Computed values

At the LAK level, orthorhombic NiCoSi$_2$ (space group Pmn2$_1$) (2/2 SL) shows a mean density of states in a window of roughly ±0.4 eV centred on E$_F$ of 0.377 states/eV per atom.
According to r2SCAN+rVV10, Ba2CuO3 (space group Immm) has a mean density of states in a window of roughly ±0.4 eV centred on E$_F$ of 0.121 states/eV per atom.
At the PBEsol level, orthorhombic CdPt$_5$ (space group Cmmm) shows a mean density of states in a window of roughly ±0.4 eV centred on E$_F$ of 0.905 states/eV per atom.
At the PBEsol level, hexagonal Ru$_2$BC (space group P$\bar{6}$m2) (3/3 SL) shows a mean density of states in a window of roughly ±0.4 eV centred on E$_F$ of 0.368 states/eV per atom.
At the PBEsol level, cubic PbSnW$_6$ (space group F4$_1$32) (2/2 SL) shows a mean density of states in a window of roughly ±0.4 eV centred on E$_F$ of 0.509 states/eV per atom.
According to r²SCAN, InIr5 (space group P-3m1) has a mean density of states in a window of roughly ±0.4 eV centred on E$_F$ of 0.859 states/eV per atom.
According to PBEsol, Ti3GeN (space group Cmcm) has a mean density of states in a window of roughly ±0.4 eV centred on E$_F$ of 0.547 states/eV per atom, an arithmetic mean of the Voigt and Reuss shear moduli of 106.0 GPa, a Young's modulus E in the Hill approximation of 266.1 GPa, a Voigt-Reuss-Hill Poisson ratio ν$_{VRH}$ of 0.255, a speed of sound (longitudinal, polycrystalline) of 7.430 km/s and a polycrystalline transverse sound velocity of 4.259 km/s.
At the LDA (VWN) level, orthorhombic Ru$_2$V$_3$Nb$_3$ (space group Amm2) (1/1 SL) shows a mean density of states in a window of roughly ±0.4 eV centred on E$_F$ of 0.756 states/eV per atom.
According to vdW-DF3-opt1, hexagonal NiVSi (space group P6$_3$/mmc) has a mean density of states in a window of roughly ±0.4 eV centred on E$_F$ of 0.986 states/eV per atom.
According to r²SCAN, rhombohedral Sc$_2$CdO (space group R$\bar{3}$m) has a mean density of states in a window of roughly ±0.4 eV centred on E$_F$ of 0.548 states/eV per atom.
At the BLYP level, Hf2Ir3Ni3 (space group Pmmm) shows a mean density of states in a window of roughly ±0.4 eV centred on E$_F$ of 0.797 states/eV per atom.
According to vdW-DF2, monoclinic CoSrBaGe (space group Pm) (1/1 SL) has a mean density of states in a window of roughly ±0.4 eV centred on E$_F$ of 1.105 states/eV per atom.